BaAuGe, (11-20) thin film, ~9 Å thick, indexed on the ordered crystal's axes, outermost Ba replaced by La by DFT-PBEsol => density of states within about 0.2 eV of the Fermi energy 0.805 states/eV per atom
(100)-oriented tetragonal WB surface, film 6.2 angstroms in thickness by DFT-PBEsol => density of states within about 0.2 eV of the Fermi energy 0.547 states/eV per atom
IrCo2Ga (space group F-43m, #216) by DFT-r2SCAN => density of states within about 0.2 eV of the Fermi energy 0.820 states/eV per atom, average v_F 2.905 10⁵ m/s, spin polarisation near the Fermi level -60.89 %, maximum site-projected spin moment 2.009 μB
(101)-oriented NbNi surface (space group P4/mmm, #123), film 13.2 angstroms in thickness by DFT-HSE06 => density of states within about 0.2 eV of the Fermi energy 0.786 states/eV per atom
MgRh2, (10-10) thin film, ~13 Å thick by DFT-PBEsol => density of states within about 0.2 eV of the Fermi energy 0.869 states/eV per atom
(010)-oriented Ca2AgCu2 surface (space group C2/c, #15), film 8.4 angstroms in thickness by HSEsol => density of states within about 0.2 eV of the Fermi energy 0.438 states/eV per atom
FeCo5Ni2 (space group I4/mmm, #139) by r2SCAN+rVV10 => density of states within about 0.2 eV of the Fermi energy 0.941 states/eV per atom, spin polarisation near the Fermi level -71.66 %, maximum site-projected spin moment 2.900 μB
(001)-oriented TaAl6 surface (space group I4/mmm, #139), film 14.3 angstroms in thickness by r2SCAN+SOC => density of states within about 0.2 eV of the Fermi energy 0.553 states/eV per atom
TiTaMo2 (space group Cmcm, #63) by DFT-HSE06 => density of states within about 0.2 eV of the Fermi energy 1.071 states/eV per atom
(11-20)-oriented PtB surface (space group P-3m1, #164), film 9.2 angstroms in thickness by r2SCAN+SOC => density of states within about 0.2 eV of the Fermi energy 0.265 states/eV per atom
Ca2Zn2SiGe (space group P-6m2, #187) by HSEsol => density of states within about 0.2 eV of the Fermi energy 0.137 states/eV per atom
(010)-oriented BaCu2Al surface (space group Pmmn, #59), film 13.9 angstroms in thickness by DFT-r2SCAN (remark: doubtful) => density of states within about 0.2 eV of the Fermi energy 0.550 states/eV per atom
Ni3Ge (space group I4/mmm, #139) by WC => density of states within about 0.2 eV of the Fermi energy 0.670 states/eV per atom, average v_F 3.625 10⁵ m/s
Mg3Ga2Al (space group Ibam), (010) surface, 21.3 Å film by DFT (LDA) (remark: doubtful) => density of states within about 0.2 eV of the Fermi energy 0.351 states/eV per atom
(100)-oriented SnTe3 surface (space group P4/nmm, #129), film 11.0 angstroms in thickness by rev-vdW-DF2 (remark: doubtful) => density of states within about 0.2 eV of the Fermi energy 0.337 states/eV per atom
Rh3Co7 (space group Amm2, #38) by GAM => density of states within about 0.2 eV of the Fermi energy 0.849 states/eV per atom, spin polarisation near the Fermi level -64.77 %, maximum site-projected spin moment 1.929 μB